ScMg4Rh5 (P4/mmm) was studied in DFT-r2SCAN, where its real part ε<sub>1</sub> of the complex permittivity for 633 nm light equals -4.9 and its ε″(633 nm) equals 13.
ordered Hf<sub>0.5</sub>Ti<sub>0.5</sub>As (R3m, No. 160) was studied in DFT-r2SCAN, where its real part ε<sub>1</sub> of the complex permittivity for 633 nm light equals 4.2 and its ε″(633 nm) equals 18.
Within DFT-r2SCAN, Zr<sub>3</sub>Rh<sub>2</sub>AuZn<sub>3</sub> (P-62m, No. 189) is found to have a reflectance at 450 nm of 52 %, a reflectance at 550 nm of 58 %, a reflectance at 633 nm of 56 % and a reflectance at 650 nm of 55 %.
MoMn<sub>2</sub>GaN (P4/mmm, No. 123) was studied in DFT-r2SCAN, where its net magnetization equals 0.00 μ_B/atom.
Within DFT-r2SCAN, Y<sub>2</sub>MnIr<sub>3</sub> (P6<sub>3</sub>/mmc, No. 194) is found to have a mean Bader effective charge Q<sub>B</sub> of Y of 1.66 e, a mean Bader effective charge Q<sub>B</sub> of Mn of 0.57 e and a mean Bader effective charge Q<sub>B</sub> of Ir of -1.30 e.
NbCoGe (Pnma, No. 62) was studied in DFT-r2SCAN, where its highest spin moment in any atom-centred sphere equals 0.55 μB.
Ra(IO<sub>3</sub>)<sub>2</sub> (C2/c, No. 15) was studied in DFT-HSE06, where its calculated direct gap E<sub>g</sub>^dir equals 5.18 eV, its calculated E<sub>gap</sub> with SO coupling equals 5.04 eV and its calculated smallest same-k valence-to-conduction gap with SOC equals 5.12 eV.
Within DFT-r2SCAN, Cu<sub>2</sub>Au<sub>3</sub>Zn<sub>4</sub> (C2/m, No. 12) is found to have a bulk modulus K of 135 GPa.
Rb<sub>5</sub>Zr<sub>4</sub>F<sub>21</sub> (P2<sub>1</sub>, No. 4) was studied in DFT-HSE06, where its calculated direct gap E<sub>g</sub>^dir equals 8.23 eV and its calculated E<sub>gap</sub> with SO coupling equals 8.23 eV.
Within DFT-r2SCAN, Zr<sub>2</sub>NiP (P2<sub>1</sub>/m, No. 11) is found to have a bulk modulus K of 162 GPa.
Cs<sub>3</sub>Au<sub>2</sub>O<sub>4</sub> (C2, No. 5) was studied in DFT-HSE06, where its calculated direct gap E<sub>g</sub>^dir equals 2.96 eV, its calculated E<sub>gap</sub> with SO coupling equals 2.87 eV and its calculated smallest same-k valence-to-conduction gap with SOC equals 2.90 eV.
C<sub>5</sub>H<sub>5</sub>ClN<sub>2</sub> (P2<sub>1</sub>/c, No. 14) was studied in r2SCAN+rVV10, where its electron effective mass along b equals 1.4 m₀, its electron effective mass m<sub>e</sub>* at 8° from c equals 4.3 m₀ and its electron effective mass at 8° from the normal to the bc plane equals 7.8 m₀.
Within DFT-r2SCAN, Ca2(O2)F2 (C2/m) is found to have an electron DOS effective mass of 2.8 m₀, a N<sub>c</sub> at room temperature of 1.2e+20 cm^-3, a CB1–CB2 separation of 1.69 eV, a hole effective mass m<sub>h</sub>* of 2.1 m₀, a m<sub>dh</sub>* of 4.3 m₀ and a N<sub>v</sub> at room temperature of 2.2e+20 cm^-3.
YScGe<sub>2</sub> (Pmc2<sub>1</sub>, No. 26) was studied in DFT-r2SCAN, where its imaginary part of the interband dielectric function at 0.5 eV equals 14, its imaginary part of the interband dielectric function at 0.75 eV equals 25, its imaginary part of the interband dielectric function at 1 eV equals 29, its imaginary part of the interband dielectric function at 1.25 eV equals 14, its imaginary part of the interband dielectric function at 1.5 eV equals 13 and its imaginary part of the interband dielectric function at 2 eV equals 14.
C6H18Si2Te (C2/c) was studied in r2SCAN+rVV10, where its Si-site V<sub>zz</sub> equals 6.03 ×10²¹ V/m², its Si quadrupolar asymmetry parameter η<sub>Q</sub> equals 0.02, its Te-site V<sub>zz</sub> equals -46.0 ×10²¹ V/m² and its Te quadrupolar asymmetry parameter η<sub>Q</sub> equals 0.51.
Within DFT-r2SCAN, NiRuGaAl (Pmmm, No. 47) is found to have an electronic DOS at the Fermi energy of 0.24 per eV per atom.